- SrMgPd₅P₂ (P4/mmm, no. 123), Se on the P site (SeP), 1 in 8: DFT-r2SCAN electronic density of states near the Fermi level (within about 0.4 eV) 0.336 states/eV per atom
- Ca₂IrCuN (P4/mmm, no. 123): optB88-vdW electronic density of states near the Fermi level (within about 0.4 eV) 0.363 states/eV per atom
- Ba2Ag3In6 (P31m), neutral In-on-Ba antisite, 33-atom cell: DFT-HSE06 electronic density of states near the Fermi level (within about 0.4 eV) 0.417 states/eV per atom
- ScTa₃Nb₅ (Imm2, no. 44): DFT (LDA) electronic density of states near the Fermi level (within about 0.4 eV) 1.381 states/eV per atom
- Sr₂Pd₄Zn₅ (Fmmm, no. 69), neutral Pd vacancy defect (VPd), 33-atom cell: r²SCAN+SOC electronic density of states near the Fermi level (within about 0.4 eV) 0.358 states/eV per atom
- Ca6Au5Cu (C2/m), neutral Cu-on-Ca antisite (next to 6 Au and 2 Cu), 36-atom cell: DFT-HSE06 electronic density of states near the Fermi level (within about 0.4 eV) 0.509 states/eV per atom
- CaLa2Ir (R3m), Sr substituting for La (site 1 of 2), 1 in 14: DFT-PBEsol electronic density of states near the Fermi level (within about 0.4 eV) 1.000 states/eV per atom
- YAlSi₂ (P3̄m1, no. 164), neutral Y vacancy defect (VY), 32-atom cell: DFT (LDA) (remark: doubtful) electronic density of states near the Fermi level (within about 0.4 eV) 0.266 states/eV per atom
- Ag5CuSn2 (Fmm2): DFT-HSE06 electronic density of states near the Fermi level (within about 0.4 eV) 0.235 states/eV per atom
- HfZr₂N (R3̄m, no. 166), C on the N site (CN), 1 in 7: N12 electronic density of states near the Fermi level (within about 0.4 eV) 0.944 states/eV per atom
- Na2MnSnO4 (P2/m), Fe substituting for Mn, 1 in 4: SOGGA electronic density of states near the Fermi level (within about 0.4 eV) 0.216 states/eV per atom, spin polarisation in the vicinity of the Fermi level 10.59 %, total spin moment per cell 19.01 Bohr magnetons, maximum local spin moment 4.403 Bohr magnetons
- Ti₂Si (I4/mcm, no. 140), C on the Si site (CSi), 1 in 8: DFT-HSE06 electronic density of states near the Fermi level (within about 0.4 eV) 0.365 states/eV per atom
- filled skutterudite BaPt₄Ge₁₂: optB88-vdW electronic density of states near the Fermi level (within about 0.4 eV) 0.498 states/eV per atom
- orthorhombic PtSi (Pnma): HSEsol electronic density of states near the Fermi level (within about 0.4 eV) 0.180 states/eV per atom
- Ti₅In₁₁ (P4mm, no. 99), Ge on the In site (GeIn) (site 6 of 7), 1 in 22: DFT-r2SCAN electronic density of states near the Fermi level (within about 0.4 eV) 0.502 states/eV per atom
- Ni3GeSi2 (P21/m), neutral Ge vacancy, 24-atom cell: r²SCAN+rVV10 electronic density of states near the Fermi level (within about 0.4 eV) 0.254 states/eV per atom
- Ti₂PdAl₈ (P4/mmm, no. 123), Mg on the Ti site (MgTi), 1 in 8: DFT-HSE06 electronic density of states near the Fermi level (within about 0.4 eV) 0.349 states/eV per atom
- Ca₉In₃O₂ (P3̄m1, no. 164), Sn on the In site (SnIn) (site 2 of 2), 1 in 6: DFT-PBEsol electronic density of states near the Fermi level (within about 0.4 eV) 0.638 states/eV per atom
- NbW₂Mo (Fm3̄m, no. 225), Ta on the Nb site (TaNb), 12.5% Ta: DFT-r2SCAN electronic density of states near the Fermi level (within about 0.4 eV) 0.447 states/eV per atom
- Pd₈Zn₂P (P4/mmm, no. 123), neutral antisite Pd on the Zn sublattice (PdZn), 44-atom cell: DFT-r2SCAN electronic density of states near the Fermi level (within about 0.4 eV) 0.626 states/eV per atom
- L1₂-ordered Pt₃Ag, Fe on the Ag site (FeAg), 1 in 8: mBEEF electronic density of states near the Fermi level (within about 0.4 eV) 0.823 states/eV per atom, spin polarisation in the vicinity of the Fermi level -5.47 %, total spin moment per cell 4.473 Bohr magnetons, maximum local spin moment 3.590 Bohr magnetons
- PdNiGe (P4/nmm): rev-vdW-DF2 electronic density of states near the Fermi level (within about 0.4 eV) 0.243 states/eV per atom
- Y₃CoAl₃Si₂ (P31m, no. 157), neutral antisite Co on the Si sublattice (CoSi), 27-atom cell: DFT-PBEsol electronic density of states near the Fermi level (within about 0.4 eV) 0.457 states/eV per atom
- Hf₃Zr₂C₂N₃ (C2/m, no. 12), Bi on the Hf site (BiHf) (next to 3 C and 3 N), 1 in 9: DFT (LDA) electronic density of states near the Fermi level (within about 0.4 eV) 0.233 states/eV per atom
- TaTi₂Sn₂Se₁₀ (P3m1, no. 156), P on the Se site (PSe) (site 9 of 10), 1 in 30: HSE06+D3(BJ) electronic density of states near the Fermi level (within about 0.4 eV) 0.222 states/eV per atom
- Fe₄Co₂PtNi₉ (Pmmm, no. 47), Ga on the Ni site (GaNi) (site 2 of 5), 11.1% Ga: DFT (LDA) electronic density of states near the Fermi level (within about 0.4 eV) 1.052 states/eV per atom, spin polarisation in the vicinity of the Fermi level -55.45 %, total spin moment per cell 18.44 Bohr magnetons, maximum local spin moment 2.795 Bohr magnetons
- Ti2WRu6Al3 (P-3m1), Ag substituting for Ti, 1 in 6: SCAN+rVV10 electronic density of states near the Fermi level (within about 0.4 eV) 0.270 states/eV per atom
- Hf₄In₂BN (P3̄m1, no. 164): rVV10 electronic density of states near the Fermi level (within about 0.4 eV) 0.392 states/eV per atom
- SrRuNiO₆ (P312, no. 149), Mn on the Ru site (MnRu), 25% Mn: TM electronic density of states near the Fermi level (within about 0.4 eV) 0.373 states/eV per atom, spin polarisation in the vicinity of the Fermi level 61.74 %, total spin moment per cell 6.999 Bohr magnetons, maximum local spin moment 1.897 Bohr magnetons
- AgZnGa (P3m1, no. 156): WC (remark: doubtful) electronic density of states near the Fermi level (within about 0.4 eV) 0.336 states/eV per atom
- Ta₂WMoC₄ (P3m1, no. 156), neutral C vacancy defect (VC) (next to 3 Mo and 3 Ta), 32-atom cell: DFT-PBEsol electronic density of states near the Fermi level (within about 0.4 eV) 0.406 states/eV per atom
- MgRhSb (F4̄3m, no. 216), Sn on the Mg site (SnMg), 1 in 8: DFT-HSE06 electronic density of states near the Fermi level (within about 0.4 eV) 0.455 states/eV per atom